Calculated properties

## anatase titanium(IV) oxide, N_O, net spin 1 μB at charge +6 and 0 μB at charge +5, in a metastable form at charge +5
DD-r²SCAN + one-dimensional multiphonon theory with HSE06 coupling results
remark: it has rearranged away from the named sites; one charge is never the lowest (negative U); an unsure charge correction; the host also self-traps holes; from an extrapolated curve; such values missed their lab check badly, and real capture can be far faster
direct multiphonon hole capture cross-section at 300 K, charge state +5: 8.1e-19 cm²

## reaction Co(iPr-amd)2* → Co(CH3CH(CH3)NC(CH3)NC(CH3)CH3)(iPr-amd)* + H* on Co/Si-terminated CoSi(100) precovered with 5.1 Cl per nm², 1.56 nm² cell, iPr-amd: N,N'-diisopropylacetamidinate
rev-vdW-DF2 results
dTS(C-H), breaking bond: 1.76 Å
ν_imag of the transition state (magnitude, slab frozen): 268 cm-1
net Bader charge of the adsorbate at the transition state: 0.78 e
ZPE correction to Ea,fwd: -0.14 eV

## a-In–Ga–Zn–O with cation ratio In:Ga:Zn = 2:1:3, Ga atom (bonded to 4 O at 1.81 to 1.88 Å), defect-free, quenched sample 5
DFT (r2SCAN) results
remark: such values missed their lab check; a learned potential made the glass
gallium-71 quadrupolar coupling C_Q: -18.4 MHz
quadrupolar asymmetry: 0.58

## amorphous In-Ga-Zn oxide (In:Ga:Zn = 4:1:1), O atom (bonded to 2 In and 2 Zn; 3.33 Å from the defect) at an O vacancy holding two H (charge +2; as one H on metal and a hydroxyl; the missing O was bonded to 4 In; nearest metals In at 2.1 Å, In at 2.3 Å, In at 2.5 Å, In at 2.6 Å and Ga at 3.3 Å)
DFT (r2SCAN) results
remark: such values missed their lab check; a learned potential made the glass
electric quadrupole coupling constant C_Q of the O-17 nucleus: -1.70 MHz
quadrupolar asymmetry: 0.42

## bare NiAl(110), W atom (bonded to O and 4 Cl, and to Ni of the surface) of intact adsorbed WOCl4, coverage 1.08 per nm²
PBEsol ΔSCF on r²SCAN+rVV10 geometries results
remark: its lab check passed, but had no case like this; partly dissociated, with a bond stretched by over 18%; its calibration, in a metal, may not carry over; less sure for a transition metal in a compound
W 4f7/2 binding energy (referenced to the Fermi level, calibrated to one measured line): 32.74 eV

## indium zinc oxide (amorphous, 2 In per 1 Zn), O atom (bonded to 3 In at 2.10 to 2.15 Å), defect-free, quenched sample 5
DFT (r2SCAN) results
remark: such values missed their lab check; a learned potential made the glass
electric quadrupole coupling constant C_Q of the O-17 nucleus: 3.25 MHz
quadrupolar asymmetry: 0.48

## bare Rh(111), Cl atom (in Cl3MoO; bonded to Mo, and to Rh of the surface; one of 2 alike) of the adsorbed product of the step MoOCl4 → MoOCl3* + Cl*, coverage 1.01 per nm²
r²SCAN ΔSCF on r²SCAN+rVV10 geometries results
remark: its lab check passed, but had no case like this; the product may have lower forms
Cl 2p3/2 binding energy (referenced to the Fermi level, calibrated to one measured line): 198.44 eV

## Al(CH3CH(CH2)CH3)F2 adsorbed on Al-terminated D023-ZrAl3(110)
detailed balance with unit sticking on optB88-vdW//rev-vdW-DF2 results
remark: the same calculation in rev-vdW-DF2 missed its lab check on binding energies
log10 of the desorption rate constant in s⁻¹ at 200 °C: -4.8
log10 of the desorption rate constant in s⁻¹ at 300 °C: -0.9
log10 of the desorption rate constant in s⁻¹ at 400 °C: 1.9

## Zr2Al2O7 in non-crystalline form, one Ar atom, at one cell's lowest site, centred 1.58 Å from the nearest atom of the undisturbed glass, closest contact Ar to O 2.54 Å
PBE0-D3(BJ) on r²SCAN+rVV10 geometries results
remark: not checked against measurements; a learned potential made the glass; bonds of the glass change
incorporation energy E_inc (free-gas reference, negative means bound): 1.88 eV

## Si40O70 model of amorphous SiOₓ with x = 1.75, reaction Si-Si + NH3 → Si-NH2 + H-Si of one molecule with one Si-Si bond, at one 2.3 Å bond picked for a low product, with the attacked Si bonded to 3 O and 1 Si, and the leaving Si to 3 O and 1 Si at angles of 110°, 110° and 111° to the bond
r²SCAN on r²SCAN+rVV10 geometries results
remark: barely checked against measurements; the glass is a bond-switching model; other bonds change too; probably about 0.2 eV too low, to judge by coupled cluster on molecules
barrier height ΔE‡ relative to the infinitely separated molecule and glass: 2.43 eV
Ea (from the molecule's lowest state next to the bond): 2.28 eV

## wurtzite ZnO (P63mc), Cu on Zn's site next to a vacancy of O, charge 0, spin 1/2, about Cs symmetry, nucleus: Cu with 3 O at 1.91 to 1.95 Å, part of the defect and with the most spin
DD-PBE0 on HSE06 geometries results
remark: this charge is never the stable one
Voronoi spin population of the atom: 0.761 electrons

## zinc-blende gallium monoarsenide (F-43m), Pt_i, charge +1, spin 1/2, about C1 symmetry, nucleus: As with 4 Ga at 2.45 to 2.46 Å, 3.77 Å from the atom with the most spin
PBEsol on HSE06 geometries results
Voronoi spin population of the atom: 0.017 electrons

## α-cristobalite SiO2(101) slab bearing 4.9 single silanols (≡Si-OH) per square nanometer of surface, band of the antisymmetric C-H stretch of CH3 bonded to N (the higher in wavenumber of 2 such; 5 modes per cell) at the reacting site after the step O-H* + Mo(NMe2)4 → O-Mo(NMe2)3* + HNMe2, 1.6 nm² cell
DFT (PBEsol) results
remark: such values missed their lab check in r2SCAN+rVV10; the product may have lower forms
harmonic freq. (intensity-weighted avg.): 3033 cm-1

## gas-phase protolysis Si(CH3)4 + CH3C(O)OH → Si(CH3)3(OC(CH3)(O)) + CH4
transition-state theory with Eckart tunneling on CCSD(T)//ωB97X-D3(BJ) results
remark: the same calculation in ωB97M-V missed its lab check on rates
log10 of the high-pressure-limit rate constant (cm³ molecule⁻¹ s⁻¹) at 100 °C: -39.0
log10 of the high-pressure-limit rate constant (cm³ molecule⁻¹ s⁻¹) at 200 °C: -34.0
log10 of the high-pressure-limit rate constant (cm³ molecule⁻¹ s⁻¹) at 300 °C: -30.6
log10 of the high-pressure-limit rate constant (cm³ molecule⁻¹ s⁻¹) at 400 °C: -28.3

## an extra Ir atom in amorphous sp²-bonded BN, charge +2, Fermi level at mid-gap, mean over cells' lowest sites
r²SCAN+rVV10 on r²SCAN geometries results
remark: not checked against measurements; the glass is a bond-switching model; the glass settled further in some cells; an electronic state is unsure
solution energy with bulk iridium as the reference state: 4.15 eV
E_sol vs. isolated Ir atom: -3.42 eV

## ZrB2 (P6/mmm), Ir on Zr's site
RPBE on r²SCAN geometries results
remark: not checked against measurements; may not be converged with the cell's size
heat of solution of iridium (references: bulk Ir and bulk Zr): 5.14 eV

## 3C-SiC (F-43m), Au on Si's site, 3C polytype, charge 0, spin 3/2, about Td symmetry, nucleus: Au with 4 C at 2.12 to 2.13 Å, part of the defect and with the most spin
DD-PBE0 on HSE06 geometries results
Voronoi spin population of the atom: 0.584 electrons

## a 5-atom Fe cluster on β-Si3N4(10-10) with 4.5 NH2 and 4.5 NH per nm², lowest form found, unreacted with the surface
r²SCAN+rVV10 results
remark: this method missed its lab check; rests on an intact structure that is metastable against reacting with the surface
energy required to break up into separate 3- and 2-atom clusters on the surface: 3.70 eV

## indium zinc oxide (amorphous, 1 In per 3 Zn), O atom (bonded to 1 In and 3 Zn; 3.69 Å from the defect) at an O vacancy (charge 0; the missing O was bonded to 2 In and 2 Zn; nearest metals Zn at 1.8 Å, In at 2.2 Å, In at 2.2 Å, Zn at 2.4 Å and Zn at 3.1 Å)
DFT (r2SCAN) results
remark: not checked against measurements; a learned potential made the glass; it may ionize in a larger cell; with the core hole its sign may differ
initial-state O 1s core-level shift (CLS) from the mean O binding energy in the defect-free film: 0.07 eV
change in the atom's initial-state O 1s binding energy on introducing the defect: 0.06 eV

## otherwise clean Si(001)-2×1 with a top layer of Ge, reaction CH2* → CH* + H* (decomposition of an adsorbed fragment; the group's H moves to a surface Ge atom that is three or more bonds from its site) bridging neighbouring atoms of two dimers in one row (Ge and Ge), 2.36 nm² cell
HSE06-D3(BJ)//r²SCAN+rVV10 results
remark: r2SCAN+rVV10 missed its lab check on barriers; a state with two lone dangling bonds may have a lower, spin-polarized form; the surface rearranged as it relaxed
activation energy: 2.71 eV
Ea (reverse): 1.06 eV

## gaseous Mn(O2CH)2, name: bis(formato)manganese
binary-encounter-Bethe (BEB) theory on G0W0 levels//ωB97X-D3(BJ) results
remark: not checked against measurements
total ionization cross section at an incident electron energy of 12 eV: 0.0921 Å²
total ionization cross section at an incident electron energy of 15 eV: 1.08 Å²
total ionization cross section at an incident electron energy of 20 eV: 3.38 Å²
total ionization cross section at an incident electron energy of 30 eV: 7.37 Å²
total ionization cross section at an incident electron energy of 50 eV: 11.4 Å²
total ionization cross section at an incident electron energy of 70 eV: 12.8 Å²

## Re_W substitutional defect in amorphous W36Si14N50, mean over sites
DFT (r2SCAN) results
remark: not checked against measurements; a learned potential made the glass; some hops don't start from their lowest state; the electronic state varies in some hops; sites were chosen for an easy hop of the host's atom
vacancy-hop activation energy relative to W self-diffusion (migration barrier difference minus binding energy): 0.41 eV

## bare GaP(110), etch step *GaF + HF(g) → *GaF-F + H (on 1 P) (HF splitting its H-F bond; once the site has reacted with 1 HF), 1.25 nm² cell
HSE06-D3(BJ)//r²SCAN+rVV10 results
remark: not checked against measurements; other bonds change too; the product isn't quite the equation's
Eb,rev: 1.43 eV

## F on O's site in amorphous In-Ga-Zn oxide (In:Ga:Zn = 2:3:1), at an O site originally bonded to Ga at 1.86 Å, Ga at 2.06 Å, In at 2.20 Å, In at 2.23 Å
HSE06 (relaxed in HSE06) results
remark: a learned potential made the glass; not checked against measurements; one site in one model; one of its charges may have a lower form; includes a lasting rearrangement of the glass
(1+/1-) CTL below the CBM: -0.42 eV